Calculated properties

Task: estimate the r²SCAN result for chalcopyrite CdGeP₂ (1 1 0) (8.1 Å film) (remark: doubtful: it includes the strain energy of another functional's geometry).
Answer: surface energy 0.72 J m⁻²

Task: estimate the GGA-PBE result for the (11-20) surface of WAlN2 (space group P3m1) (4.5 Å film).
Answer: WF 3.41 eV

Q: What does PET-MAD-S 1.6 (machine-learned potential) give for InGaSb₂ (11-20) (space group P3m1, #156) (6.7 Å film)?
A: The surface energy is 0.45 J m⁻².

Q: What does HSE06 give for Fe substituting for Mn in CaMnAsBi (space group I-4m2) (under +3% of biaxial strain in the (001) plane (on the ordered crystal's own axes), 1 in 10)?
A: The maximum site-projected spin moment is 4.265 Bohr magnetons.